Simulation summary

## B2 IrAl [Pm-3m]
DFT (LDA) results
remark: doubtful
density of states within about 0.4 eV of the Fermi level: 0.334 states/eV per atom

## ScPdSn [No. 190], neutral Sc_Pd defect (10-fold site), periodic cell with 36 atoms
DFT-r2SCAN results
density of states within about 0.4 eV of the Fermi level: 0.452 states/eV per atom

## LaSc2Ni [No. 123], Mn_Ni defect, sublattice concentration 1/8
DFT-r2SCAN results
density of states within about 0.4 eV of the Fermi level: 1.067 states/eV per atom

## WPt12Cu3 [No. 123], Ni_Pt defect (site 5 of 5), 4.17% Ni doping
TM results
density of states within about 0.4 eV of the Fermi level: 0.849 states/eV per atom
spin polarisation near the Fermi level: -3.47 %
net spin moment of the cell: 1.343 μB
largest spin moment on one atom: 0.767 μB

## ZnIn5Te8 [C2], neutral In vacancy (site 1 of 4), 28-atom cell, from the pure elements
DFT-r2SCAN results
defect formation energy: 0.54 eV

## Pd5In2Ge(100) [No. 55], d_slab = 11.2 Å
rev-vdW-DF2 results
calculated band gap: 0.00 eV

## Hf2NiCu3Ga2 [P3m1]
r2SCAN-L results
density of states within about 0.4 eV of the Fermi level: 0.439 states/eV per atom

## HfW2TiO8(010) [No. 44], d_slab = 10.2 Å
BEEF-vdW results
remark: doubtful: it includes the strain energy of another functional's geometry
surface energy: 0.92 J/m²